Simulation summary

| formula | symmetry | method | remark | result |
|---|---|---|---|---|
| PbMg(CO3)2 | #155 | r2SCANh | - | calculated minimum vertical gap between the valence and conduction bands 5.29 eV; calculated band gap with SOC 4.72 eV; ρ_calc 5.01 g cm⁻³; E_hull (compound itself excluded from the hull) 26 meV per atom |
| RbBiP2O7 | #1 | r2SCAN | - | magnetic moment 0.0 μ_B/atom |
| SmIr | #221 | r2SCAN | 4f levels left out | calculated bandgap 0.0 eV |
| Rb2NaAgSe2 | P-6m2 | HSE06 | - | calculated bandgap 1.6 eV |
| Ag3NiF6 | #14 | r2SCAN+U | - | ρ_calc 6.16 g cm⁻³; E_hull (compound itself excluded from the hull) 15 meV per atom |
| Na2LiBe3As3 | #5 | r2SCAN+rVV10 | - | formation enthalpy -0.5 eV per atom |
| Sr2AsF | #129 | r2SCAN | - | formation enthalpy -2.4 eV per atom |
| CdIn2O4 | Imma | r2SCAN | - | magnetic moment 0.0 μ_B/atom |
| HgZnTe2 | #122 | r2SCAN | - | mean atomic volume 32 A^3/atom |
| NdCu2Si2 | #139 | r2SCAN | 4f levels left out | calculated bandgap 0.0 eV |
| Rb4Sn9 | #107 | HSE06 | - | calculated bandgap 1.3 eV |
| CeIrCu | Pnma | r2SCAN | - | ρ_calc 11.90 g cm⁻³; E_hull (compound itself excluded from the hull) 52 meV per atom; cohesive energy (E_coh) 5.52 eV per atom; density of states at the Fermi level 1.02 per eV per atom |